the first transition state in the aqueous cleavage of the B-N bond of B(OH)2-NHB(NH2)2 (a cluster model of boron nitride) by water, 3 further explicit waters, in pure water, associative path; at this point: B-O forms
functional: ωB97M-V/SMD//B3LYP-D4
B-N Wiberg bond order (bond to the leaving group): 0.92
IAO net charge q(B) of the central atom: 0.85 e
leaving N atom charge (IAO): -0.86 e
WBI of the forming B–O bond: 0.35

borophosphosilicate glass with three B and two P to 14 Si (modelled as Si28B6P4O75), reaction Si-O + HF → Si-F + H-O of one molecule with one Si-O bond, mean over 3 typical bonds
functional: PBE0-D3(BJ) on r²SCAN+rVV10 geometries
remark: barely checked against measurements; the glass is a bond-switching model; probably about 0.2 eV too low, to judge by coupled cluster on molecules
transition state energy E_TS (referenced to the free gas and pristine glass): 1.07 eV
transition-state energy above the molecule's lowest state beside the bond: 1.31 eV

alpha-quartz SiO2 (P3221), C on O's site next to interstitial Cu, charge +1, spin 1, about C1 symmetry, nucleus: O with 2 Si at 1.61 to 1.62 Å, 2.7 Å from the atom with the most spin
functional: HSE06
remark: the ground state is unsure
oxygen-17 hyperfine interaction tensor eigenvalue closest to zero: -8.83 MHz
intermediate-magnitude principal value of the ¹⁷O hyperfine tensor: -9.66 MHz
¹⁷O HFC principal value A_ii (greatest in magnitude): -16.4 MHz
core-polarization contribution to the ¹⁷O isotropic hyperfine coupling constant: 1.95 MHz

amorphous Al₂O₃ with 7.2 OH groups/nm², S atom (bonded to O and Al of the surface; accepting an H bond from O) of reacted atomic S (turned into HOS (with OH from the slab, on Al)), coverage 0.90 × 10¹⁴ cm⁻²
functional: PBEsol ΔSCF on r²SCAN+rVV10 geometries
remark: not checked against measurements; one small patch, and a learned potential made the glass; the surface is metastable, as it has a lower form; other products may be lower; less sure, as electrons probably drifted into a level that the hole pulls down
S 2p3/2 CLS relative to S coordinated to 2 H in an isolated H₂S molecule: -1.80 eV

ZrO₂(1̄11) (monoclinic, fluorinated surface, 18.0 F/nm²), reaction ZrCl4* → Zr vacancy + ZrCl4(g) at a top Zr atom (originally bonded to already come out onto the surface, 6.4 Å from its site, and has 6 F), on a reconstructed surface, cell area 1.33 nm²
functional: ωB97M-V//r²SCAN+rVV10
remark: not checked against measurements; a state may be metastable; the surface has many rebuilt forms, and lower ones may exist; the surface is metastable, as it has a lower form
desorption energy of the volatile etch product: 2.18 eV

gas-phase reaction SiH3(NH2) → SiH2 + NH3
functional: transition-state theory on r²SCAN-D4//PBE0-D3(BJ)
remark: not checked against measurements; the saddle lies below the separated products
lg(k∞/s⁻¹) at T = 200 °C: -18.3
lg(k∞/s⁻¹) at T = 300 °C: -12.8
lg(k∞/s⁻¹) at T = 400 °C: -8.9

4H-SiC, complex formed by Ge substituting for Si and the C vacancy, 4H polytype, charge -1, spin 1/2, on the hexagonal site of C and the hexagonal site of Si, about C1 symmetry, nucleus: Si with 4 C at 1.88 to 1.90 Å, 3.09 Å from the atom with the most spin
functional: r²SCAN on HSE06 geometries
N↑ − N↓ in the atom's Voronoi cell: 0.023 electrons

[Ga(C₆H₅O₇)(OH)(H₂O)₂]- in aqueous media, octahedral, singlet, ligand bound by 1 alcohol O and 2 carboxyl O, protonated at carboxyl O; ligand, in any protonation state: citrate
functional: B3LYP-D4/C-PCM with 12 explicit outer waters
mean bond length from Ga to the ligand's alcohol O: 1.971 Å
mean Ga–O_carboxyl distance: 2.029 Å
average Ga–OH bond length: 1.909 Å
average Ga–OH₂ bond length: 2.022 Å
number of H-bonds donated by the solute to the outer waters: 5
total number of HBs accepted from the outer solvating waters: 10

(001)-oriented monoclinic HfO₂ between (001)-oriented Ti₃AlC electrodes, model's 16 C atoms bonded to six Ti in the electrode in a stack
functional: PBEsol on r²SCAN geometries
remark: atoms' shifts narrowly missed their lab check; one small model of the interface; the stack's own moments are left out
average initial-state C 1s chemical shift from the mean binding energy in the electrode interior: 0.00 eV
minimum initial-state C 1s core-level shift relative to the mean line inside the electrode: -0.07 eV
highest carbon 1s core-level binding-energy shift (initial state) from the average over the interior of the electrode: 0.09 eV

diamond cubic Si (Fd3̄m), complex formed by a substitutional As dopant and a substitutional C dopant, overall spin moment 0 μB when the defect charge is +1, 1 μB when it is 0
functional: HISS
remark: the pair isn't bound at some charges; from an extrapolated curve; such values missed their lab check
relaxation energy in charge state 0, from the equilibrium geometry of charge state +1: 0.68 eV
Huang–Rhys factor in charge state 0, starting from the geometry of charge state +1: 30

the gas-phase dissociation AlF2Br⁻ → AlFBr + F⁻
functional: ωB97M-V//ωB97X-D3(BJ)
remark: not checked against measurements
dissociation energy (T = 0 K): 4.33 eV

amorphous-phase InGaZnO₄, O atom (bonded to 2 Ga and 1 Zn at 1.84 to 1.93 Å), quenched sample no. 4, free of defects
functional: LAK on r²SCAN geometries
remark: such values missed their lab check; a learned potential made the glass
¹⁷O QCC (C_Q): 3.37 MHz

reactant complex of the gas-phase abstraction Rh(Me-amd)(CO)2 + H → Rh(CH3NC(CH3)NCH2)(CO)2 + H2, doublet; Me-amd: N,N'-dimethylacetamidinate
functional: PW6B95-D3(BJ)//ωB97X-D3(BJ)
remark: not checked against measurements
relative enthalpy at 298 K (vs. separated reactants): -103.7 kJ mol⁻¹

bare Mo(110) versus amorphous Si3N4 with 4.3 NH2 and 4.3 NH per nm², initial uptake of tricarbonyl(cycloheptatriene)molybdenum after the inhibitor butanal (100 Pa; a layer with a one-molecule gap in each cell wherever it stays), precursor at 10 Pa
functional: transition-state theory on r²SCAN+rVV10 (no better than guessing on published processes)
remark: this method missed its lab check on sticking probabilities; first steps on ideal surfaces, not a film's selectivity; one patch of a glass that a learned potential made; the slab has a lower form; this approach missed its lab check on selectivity; uptake on Mo(110) is rough
decadic logarithm of the uptake rate ratio r(Mo(110))/r(Si₃N₄) at 150 °C: -17.5
decadic logarithm of the uptake rate ratio r(Mo(110))/r(Si₃N₄) at 250 °C: -14.7
decadic logarithm of the uptake rate ratio r(Mo(110))/r(Si₃N₄) at 350 °C: -12.7

the gas-phase ion-pair formation e⁻ + SiH3(NEtMe) → SiH3⁻ + NEtMe⁺ (rearranged) + e⁻
functional: B2GP-PLYP-D3(BJ)//ωB97X-D3(BJ)
remark: not checked against measurements
E_th (thermochemical, 0 K): 7.69 eV

organosilicate glass (SiCOH) with one methyl group to three Si (modelled as Si30C10O55H30), reaction Si-O + HF → Si-F + H-O of one molecule with one Si-O bond, at one 1.64 Å bond picked for a low transition state, with the attacked Si bonded to 3 O and 1 C, and the leaving O to 2 Si at an angle of 124° to the bond
functional: r²SCAN+rVV10
remark: this method missed its lab check on reaction energies; the glass is a bond-switching model
E(product) − E(empty glass) − E(free molecule): -0.58 eV